{"formula": "rubidium dibromoiodate", "sg": "Pnma", "xc": "r2SCAN+rVV10", "calculated band-gap energy [eV]": 2.29}
{"formula": "barium silicofluoride", "sg": "R-3m", "xc": "PBE0", "formation energy per atom [eV atom⁻¹]": -3.72, "observed": "formation enthalpy = -2894 kJ/mol (298 K)"}
{"formula": "gadolinium hafnium oxide Gd2Hf3O9", "sg": "P1", "xc": "GGA-PBE", "mean atomic volume [Å³/atom]": 12.8}
{"formula": "SiPNCl6", "sg": "P1", "xc": "r2SCAN+D4", "mean atomic volume [Å³/atom]": 26.6}
{"formula": "FeSiN2", "sg": "Pna2_1", "xc": "r²SCAN", "maximal altermagnetic spin-splitting energy [eV]": 0.04, "average altermagnetic spin splitting [eV]": 0.008, "altermagnetic (AM) stabilisation energy ΔE = min(E_non-AM) − min(E_AM) [meV per magnetic atom]": 73.2}
{"formula": "Tl3Cs2I5Br2", "sg": "Amm2", "xc": "r2SCAN+rVV10", "total magnetic moment per atom [μ_B/atom]": 0.00}
{"formula": "tantalum molybdenum cobalt silicide TaMoCo3Si", "sg": "P6_3mc", "xc": "r²SCAN", "calculated band-gap energy [eV]": 0.00}
{"formula": "strontium iron nitride Sr2FeN2", "sg": "C2/m", "xc": "r²SCAN", "mean atomic volume [Å³/atom]": 18.3}
{"formula": "Ca2Lu3Bi3", "sg": "P63/mcm", "xc": "r²SCAN", "calculated band-gap energy [eV]": 0.00}
{"formula": "LuPaIr2", "sg": "Amm2", "xc": "r²SCAN", "formation energy per atom [eV atom⁻¹]": -0.99}
{"formula": "TiCl3", "sg": "P-1", "case": "bands: r2scan", "xc": "constrained RPA (on r2SCAN's bands without spin)", "U_cRPA (frontier d bands) [eV]": 4.2, "on-site exchange interaction J of the frontier d bands in the constrained random-phase approximation [eV]": 0.42, "U_cRPA/W for the frontier d states": 4.74, "ratio of the intersite electron-transfer energy cost to the hopping-induced orbital broadening": 3.23}
{"formula": "rubidium potassium sodium telluride RbKNaTe3", "sg": "Amm2", "xc": "r2SCAN+rVV10", "crystal density [g/cc]": 3.66, "ΔE vs. competing phases [meV atom⁻¹]": 68, "cohesive energy E_c [eV atom⁻¹]": 2.65}